DFT results

Crystal & Space group & System & Theory & D(E) averaged from about 0.2 eV below to about 0.2 eV above EF [states/eV per atom] & Spin polarization near EF [%] & Largest local magnetic moment (spin contribution) [μ_B] \\
\hline
UFeS3 & Cmcm & +0.8% uniaxial strain along [001] & OFR2 & 0.673 & 97.46 & 1.902 \\